Simulation summary

At the r²SCAN level, Ni8Sn [I4/mmm] shows a cell parameter a of 7.572 Å, a c of 3.592 Å, a ρ of 9.487 g cm⁻³, an average distance from each atom to its closest neighbor of 2.437 Å, a shortest Ni–X distance (X in the first shell) of 2.407 Å and a longest Ni bond length in the first coordination shell of 2.628 Å.